Simulation summary

With ωB97M-V//ωB97X-D3(BJ), we obtain for the gas-phase oxidative addition W(CO)5 + CH3CH2I → W(C2H5)I(CO)5 a Eckart tunneling factor at the highest transition state (100 °C) of 1.1, a Eckart tunneling factor at the highest transition state (200 °C) of 1.1, a Eckart tunneling factor at the highest transition state (300 °C) of 1 and a Eckart tunneling factor at the highest transition state (400 °C) of 1.
Calculations on the etch step (*Si)3SiH + HF(g) → (*Si)2SiHF + *SiH (HF breaking the Si-Si back bond) on Si(111) with one H on each top Si atom (surface unit cell of 1.15 nm²) with rev-vdW-DF2//r2SCAN+rVV10 (remark: r2SCAN+rVV10 missed its lab check on barriers) yield an activation barrier (from the adsorbed state) of 1.76 eV, a transition-state energy (relative to the separated reactants) of 1.63 eV and a reverse barrier of 1.87 eV.
With r2SCAN+rVV10 on rescaled rev-vdW-DF2 geometries, we obtain for C substituting for one Ir atom at a depth of 2.2 Å in Ir(111) (relaxed C position: off-site) (remark: the same calculation in rev-vdW-DF2 missed its lab check on pure metals) a substitution energy (C taken from gaseous CH4 minus 2 H2, Ir returned to solid Ir) of 3.71 eV and a segregation energy (from the like site 4.4 Å deep, negative if this site is favored) of -1.11 eV.
With ωB97M-V//ωB97X-D3(BJ), we obtain for the gas-phase ligand exchange Rh(hfac)(CO)2 + Al(CH3)3 → Rh(CH3)(CO)2 + Al(hfac)(CH3)2 (hfac: hexafluoroacetylacetonate) a Eckart tunneling factor at the highest transition state (100 °C) of 1, a Eckart tunneling factor at the highest transition state (200 °C) of 1, a Eckart tunneling factor at the highest transition state (300 °C) of 1 and a Eckart tunneling factor at the highest transition state (400 °C) of 1.
With HSE06 on r2SCAN geometries, we obtain for a Ga atom (bonded to 4 O at 1.80 to 1.89 Å) in a-InGaZnO4 at a low density of 4.75 g/cm³ (no defects, quench #3) (remark: such values missed their lab check; a learned potential made the glass) a quadrupole coupling C_Q of ⁷¹Ga of 24.9 MHz.
With rev-vdW-DF2, we obtain for solid C20H40Cl2N4Si2 (SMILES CC(C)(C)N1C=CN(C(C)(C)C)[Si]1(Cl)[Si]1(Cl)N(C(C)(C)C)C=CN1C(C)(C)C) (P21/c molecular crystal with 4 formula units in the primitive unit cell) (remark: this method missed its lab check on differences between like compounds; this functional's sublimation energies depend on the pseudopotentials) a static sublimation energy (no vibrations) of 137.1 kJ/mol, a sublimation enthalpy at 298 K (estimated as the static energy minus 2RT) of 132.1 kJ/mol, an energy to separate the crystal into unrelaxed molecules of 144.0 kJ/mol and an energy change of a free molecule on relaxing from its shape in the crystal of -6.9 kJ/mol.
Calculations on Co on Ru's site next to a vacancy of Ru in hcp Ru [P63/mmc] (in the lowest form on its migration path) with RPBE (remark: a rival form or path lies close; the same calculation in PBEsol missed its lab check) yield a lowest principal value of the elastic dipole (positive if it expands the crystal) of -13.9 eV, a middle principal value of the elastic dipole (positive if it expands the crystal) of -12.4 eV and a highest principal value of the elastic dipole (positive if it expands the crystal) of -10.0 eV.
With binary-encounter-Bethe (BEB) theory on Hartree-Fock orbitals with an ωB97M-V threshold, we obtain for gaseous Se(SiH3)2 (name: bis(silyl)selenium) (remark: not checked against measurements) a total electron-impact ionization cross section at 70 eV of 12.7 Å², a total electron-impact ionization cross section at 100 eV of 11.7 Å², a total electron-impact ionization cross section at 200 eV of 8.59 Å², a total electron-impact ionization cross section at 500 eV of 4.73 Å² and a total electron-impact ionization cross section at 1000 eV of 2.79 Å².
With LAK on r2SCAN geometries, we obtain for an O atom (bonded to 1 In and 3 Ga; 3.99 Å from the defect) at an O vacancy holding one H (charge +1; as H on metal; the missing O was bonded to 3 Ga; nearest metals Ga at 1.8 Å, Ga at 2.0 Å, Ga at 2.1 Å, Ga at 2.8 Å and Ga at 3.4 Å) in amorphous In-Ga-Zn oxide (In:Ga:Zn = 1:4:1) (remark: such values missed their lab check; a learned potential made the glass) a quadrupole coupling C_Q of ¹⁷O of 2.61 MHz.
Calculations on gaseous RuF4 (name: ruthenium tetrafluoride) with ωB97M-V without VV10//ωB97X-D3(BJ) (remark: not checked against measurements) yield a mean static electronic polarizability of 6.09 Å³.
With ωB97X-D3(BJ), we obtain for the transition state of the gas-phase protolysis Ir(EtCp)(chd) + HCl → Ir(chd)Cl + EtCpH (singlet path; EtCpH: 1-ethylcyclopentadiene, chd: 1,3-cyclohexadiene) a magnitude of the imaginary frequency of 252 cm-1 and a total Hirshfeld charge on the first reactant's atoms of 0.53 e.
Calculations on gaseous ZrCp2⁺ (doublet, cation of: bis(cyclopentadienyl)zirconium) with ωB97X-D3(BJ) yield a zero-point energy of 4.630 eV.
Calculations on LiO3Ta [R3c, No. 161] (LiNbO3-type, (0001)[1-100] shear, other stress components relaxed) with r2SCAN meta-GGA yield a true shear stress (at 15.8% shear strain) of 8.39 GPa and a true shear stress (at 17.5% shear strain) of 7.87 GPa.
With LAK + Landauer transport, we obtain for high-Σ asymmetric grain boundary in fcc Cu (Σ75, 52.2°, planes (3 -4 0)/(2 -11 10)) with interstitial C (site no. 24 of 70 in order of increasing energy from a machine-learning potential, 1.04 solutes per nm²) (remark: the same calculation in r2SCAN missed its lab check on pure metals' clean boundaries) a specific resistance added to the clean boundary's of 0.113 fΩ m², a specific resistance of 0.314 fΩ m², a mean electron reflection probability of 26.8 % and a Landauer conductance per area of 0.8534 ×10¹⁵ S/m².
Calculations on the band of the O-H stretch of OH bonded to two Al (the lower in wavenumber of 2 such; 4 modes per cell) at the reacting site before the step O-H* + HfI4 → O-HfI3* + HI on hydroxyl-covered (0001) face of alpha-Al2O3 with 15.3 bridged OH groups/nm² (1.4 nm² supercell) with DFT (PBEsol) yield a mean length of the stretching bonds of 0.973 Å.
Calculations on the etch step HCl(g) → Cl (on 1 Hf) + H (on 1 O) (HCl splitting its H-Cl bond, starting over Hf and O) on hydroxylated monoclinic HfO2(001), with 7.6 bridging OH per nm² (1.06 nm² cell) with RPBE//r2SCAN+rVV10 (remark: not checked against measurements) yield an adsorption energy before reaction (negative if bound) of 0.08 eV and a reaction energy (from the separated reactants to the product) of -0.73 eV.
With r2SCAN+rVV10, we obtain for SbCl3 adsorbed on α-cristobalite SiO2(101) with 4.9 single silanols per nm² (coverage 0.61 per nm², intact) a shortest bond from adsorbate Sb to surface O of 2.69 Å, a shortest hydrogen bond (O-H···Cl, from the surface's H to the acceptor) of 2.28 Å and a largest change in Sb-Cl bond length on adsorption of 0.082 Å.
Calculations on gaseous GeMe(OMe)3 (name: trimethoxy(methyl)germane) with B2GP-PLYP-D3(BJ)//ωB97X-D3(BJ) (remark: not checked against measurements) yield a vertical ionization energy of 9.95 eV and an adiabatic ionization energy of 9.31 eV.
Calculations on monoclinic (P21/c) HfO2 with Y on 12.5% of the cation sites and compensating vacancies on 3.12% of the O sites, with the dopants filling adjacent cation planes in turn, normal to the polar phase's a axis (variable-cell relaxation to zero stress, Hf28Y4O62 supercell) with DFT (PBEsol) (remark: not checked against measurements) yield an energy relative to the polar Pca21 phase of -38.6 meV per formula unit.
Calculations on hexafluorobutadiene adsorbed on TiN(111), with a full layer of O in the places of the next N, and H on one O in three (molecular adsorbate, areal density 1.08 nm⁻²) with r2SCAN+rVV10 (remark: an idealized termination; at best metastable, as a reacted form is lower in r2SCAN+rVV10) yield a deformation energy of the surface of 0.01 eV, a deformation energy of the adsorbate of 0.07 eV, an interaction energy of the deformed adsorbate and surface of -0.79 eV and a nonlocal dispersion term of the adsorption energy of -0.44 eV.
With CCSD(T)//ωB97X-D3(BJ), we obtain for the gas-phase ion-pair formation e⁻ + MeOCH2CH2OMe → CH2OMe⁺ + CH2OMe⁻ (rearranged) + e⁻ (parent molecule: 1,2-dimethoxyethane) (remark: not checked against measurements) a thermochemical threshold energy at 0 K of 8.63 eV.
With r2SCAN-D4//ωB97X-D3(BJ), we obtain for the electron-attachment-induced cleavage of vapor-phase HCOF into neutral CHF and the atomic oxygen anion (remark: not checked against measurements) a thermochemical threshold energy at 0 K of 6.62 eV.
With r2SCAN-D4//PBE0-D3(BJ), we obtain for the gas-phase reaction AsMe2(OSiMe3) → AsMe2 + OSiMe3 (remark: not checked against measurements) a bond dissociation enthalpy at 298 K of 342.9 kJ/mol.
With RPBE on rescaled PBEsol geometries, we obtain for an unsupported (0001) film with a thickness of 1.19 nm, made of Co [P63/mmc, No. 194] (6-atomic-layer film with current flowing along [11-20] at 300 K) (remark: not checked against measurements; a lower magnetic state may have been missed) a ballistic conductance per width of 17.3 G₀/nm, a ballistic conductance per cross-sectional area of 1.10 ×10¹⁵ S/m², a ratio to the bulk's ballistic conductance per area of 1.03, a ratio to the bulk's conductivity (at the same constant relaxation time) of 1.16 and a share of the ballistic conductance in the majority spin channel of 47 %.